crystal  space group  case  method  result
Fe2ScOsO8  Cmmm  189Os Mössbauer spectrum  r2SCAN  quadrupolar coupling constant at the Os nucleus -9.18 mm/s; EFG tensor eigenvalue V_zz for Os -12.9 ×10²¹ V/m²; Os quadrupolar asymmetry parameter η_Q 0.82
monoclinic Na3OsN2  P21/c  Os-189 Moessbauer spectrometry  r2SCAN  quadrupolar coupling constant at the Os nucleus 10.06 mm/s; EFG tensor eigenvalue V_zz for Os 14.1 ×10²¹ V/m²; Os quadrupolar asymmetry parameter η_Q 0.84
cubic UOs3  Pm-3m  Os-189 Moessbauer spectrometry  r2SCAN  quadrupolar coupling constant at the Os nucleus -8.91 mm/s; EFG tensor eigenvalue V_zz for Os -12.5 ×10²¹ V/m²; Os quadrupolar asymmetry parameter η_Q 0.00
tetragonal Tm5Os4Ge10  P4/mbm  Os-189 Moessbauer spectrometry  r2SCAN  quadrupolar coupling constant at the Os nucleus -7.16 mm/s; EFG tensor eigenvalue V_zz for Os -10.1 ×10²¹ V/m²; Os quadrupolar asymmetry parameter η_Q 0.52
orthorhombic Ce3Os  Pnma  Os-189 Moessbauer spectrometry  r2SCAN  quadrupolar coupling constant at the Os nucleus 23.35 mm/s; EFG tensor eigenvalue V_zz for Os 32.8 ×10²¹ V/m²; Os quadrupolar asymmetry parameter η_Q 0.10
rhombohedral La7OsCl12  R-3  Os-189 Moessbauer spectrometry  r2SCAN+rVV10  quadrupolar coupling constant at the Os nucleus -16.76 mm/s; EFG tensor eigenvalue V_zz for Os -23.5 ×10²¹ V/m²; Os quadrupolar asymmetry parameter η_Q 0.04
monoclinic Er4OsBr4  C2/c  Os-189 Moessbauer spectrometry  r2SCAN+rVV10  quadrupolar coupling constant at the Os nucleus 13.67 mm/s; EFG tensor eigenvalue V_zz for Os 19.2 ×10²¹ V/m²; Os quadrupolar asymmetry parameter η_Q 0.02
monoclinic BiOsSe  P21/c  Os-189 Moessbauer spectrometry  r2SCAN  quadrupolar coupling constant at the Os nucleus -6.86 mm/s; EFG tensor eigenvalue V_zz for Os -9.64 ×10²¹ V/m²; Os quadrupolar asymmetry parameter η_Q 0.31
trigonal NaAcOsO6  P312  Os-189 Moessbauer spectrometry  r2SCAN  quadrupolar coupling constant at the Os nucleus -0.53 mm/s; EFG tensor eigenvalue V_zz for Os -0.75 ×10²¹ V/m²; Os quadrupolar asymmetry parameter η_Q 0.00
triclinic Y10Os2Br15  P-1  Os-189 Moessbauer spectrometry  r2SCAN+rVV10  quadrupolar coupling constant at the Os nucleus 28.40 mm/s; EFG tensor eigenvalue V_zz for Os 39.9 ×10²¹ V/m²; Os quadrupolar asymmetry parameter η_Q 0.69
Ta5Tc4Os  P4/mmm  189Os Mössbauer spectrum  r2SCAN  quadrupolar coupling constant at the Os nucleus -11.09 mm/s; EFG tensor eigenvalue V_zz for Os -15.6 ×10²¹ V/m²; Os quadrupolar asymmetry parameter η_Q 0.00
Mg2OsH4  Cmcm  189Os Mössbauer spectrum  r2SCAN  quadrupolar coupling constant at the Os nucleus -7.39 mm/s; EFG tensor eigenvalue V_zz for Os -10.4 ×10²¹ V/m²; Os quadrupolar asymmetry parameter η_Q 0.61
monoclinic Tl2OsBr4F2  C2/m  Os-189 Moessbauer spectrometry  r2SCAN+rVV10  quadrupolar coupling constant at the Os nucleus 11.15 mm/s; EFG tensor eigenvalue V_zz for Os 15.6 ×10²¹ V/m²; Os quadrupolar asymmetry parameter η_Q 0.04
marcasite-type osmium diantimonide  -  Os-189 Moessbauer spectrometry  r2SCAN  quadrupolar coupling constant at the Os nucleus 25.16 mm/s; EFG tensor eigenvalue V_zz for Os 35.3 ×10²¹ V/m²; Os quadrupolar asymmetry parameter η_Q 0.61
monoclinic Tl3Bi2SbTe6  C2/m  Sb-121 Moessbauer spectrometry  r2SCAN+rVV10  quadrupolar coupling constant at the Sb nucleus 0.25 mm/s; EFG tensor eigenvalue V_zz for Sb -0.58 ×10²¹ V/m²; Sb quadrupolar asymmetry parameter η_Q 0.37
monoclinic CsOsC3O3Cl3  P21/c  Os-189 Moessbauer spectrometry  r2SCAN  quadrupolar coupling constant at the Os nucleus 4.75 mm/s; EFG tensor eigenvalue V_zz for Os 6.67 ×10²¹ V/m²; Os quadrupolar asymmetry parameter η_Q 0.24
Li2OsBr6  P-31m  189Os Mössbauer spectrum  r2SCAN+rVV10  quadrupolar coupling constant at the Os nucleus -23.11 mm/s; EFG tensor eigenvalue V_zz for Os -32.5 ×10²¹ V/m²; Os quadrupolar asymmetry parameter η_Q 0.95
monoclinic OsAsTe  P21/c  Os-189 Moessbauer spectrometry  r2SCAN  quadrupolar coupling constant at the Os nucleus 8.29 mm/s; EFG tensor eigenvalue V_zz for Os 11.6 ×10²¹ V/m²; Os quadrupolar asymmetry parameter η_Q 0.69
6H-perovskite Ba3ZnOs2O9  -  Os-189 Moessbauer spectrometry  r2SCAN  quadrupolar coupling constant at the Os nucleus 1.77 mm/s; EFG tensor eigenvalue V_zz for Os 2.48 ×10²¹ V/m²; Os quadrupolar asymmetry parameter η_Q 0.03
monoclinic Li4CuOsO6  C2  Os-189 Moessbauer spectrometry  r2SCAN  quadrupolar coupling constant at the Os nucleus -5.81 mm/s; EFG tensor eigenvalue V_zz for Os -8.15 ×10²¹ V/m²; Os quadrupolar asymmetry parameter η_Q 0.12
CoOs(NH3)6(SCN)6  P-1  189Os Mössbauer spectrum  r2SCAN+rVV10  quadrupolar coupling constant at the Os nucleus -15.03 mm/s; EFG tensor eigenvalue V_zz for Os -21.1 ×10²¹ V/m²; Os quadrupolar asymmetry parameter η_Q 0.64
monoclinic Sr2AmOsO6  P21/c  Os-189 Moessbauer spectrometry  r2SCAN  quadrupolar coupling constant at the Os nucleus -4.09 mm/s; EFG tensor eigenvalue V_zz for Os -5.74 ×10²¹ V/m²; Os quadrupolar asymmetry parameter η_Q 0.71
monoclinic Tl2OsBr2Cl4  C2/m  Os-189 Moessbauer spectrometry  r2SCAN+rVV10  quadrupolar coupling constant at the Os nucleus 20.46 mm/s; EFG tensor eigenvalue V_zz for Os 28.7 ×10²¹ V/m²; Os quadrupolar asymmetry parameter η_Q 0.25
CuOsBr6  C2/m  189Os Mössbauer spectrum  r2SCAN+rVV10  quadrupolar coupling constant at the Os nucleus 11.93 mm/s; EFG tensor eigenvalue V_zz for Os 16.7 ×10²¹ V/m²; Os quadrupolar asymmetry parameter η_Q 0.16